Sn₂GeSSe₅, Sb on the Sn site (next to 2 S and 4 Se) in a sheet, substitution level 1/6 | r2SCAN+rVV10 | largest local magnetic moment (spin contribution) 0.091 μB